Computed values

crystal	system	method	result
gas-phase ligand-exchange TS for Mo(CH3)Cl4 + Al(CH3)3 → Mo(CH3)2Cl3 + Al(CH3)2Cl	multiplicity 2, step 2 of 2	ωB97X-D3(BJ)	Al–Cl separation for the bond created by the reaction 2.13 angstrom; Mayer bond order (MBO) of the Al–Cl bond created during the reaction 1.05
transition state of the gas-phase ligand exchange MoCl5 + Al(N(CH3)2)3 → Mo(N(CH3)2)Cl4 + Al(N(CH3)2)2Cl	multiplicity 2, step 2 of 2	ωB97X-D3(BJ)	Al–Cl separation for the bond created by the reaction 2.15 angstrom; Mayer bond order (MBO) of the Al–Cl bond created during the reaction 1.01
the gas-phase protolysis Al(NH2)Cl2 + NH3 → Al(NH2)2Cl + HCl	-	ωB97X-D3(BJ)	length of the first reactant's aluminum–chlorine bond undergoing reaction 2.08 angstrom; MBO(Al–Cl) for the reacting bond in the first reactant 1.21; Al Hirshfeld charge (first reactant) 0.56 e; r(H-N) for the reacting bond of reactant 2 1.01 angstrom; Mayer's bond order for the reacting hydrogen-nitrogen bond in the second-listed reactant 1.00
intermediate state in Al-O bond cleavage by Cl⁻(aq) in Al2O3 modeled as the cluster Al(OH)2(H2O)-OAl(OH)2(H2O)	3 further explicit waters, etchant at 1 mol/L, a path on which the metal first binds the new group; at this point: with the bond whole and a new group other than water on the metal	B3LYP-D4/C-PCM	interatomic distance between Al and Cl in the new bond 2.440 angstrom; ∠(new ligand–central atom–leaving group) 86 deg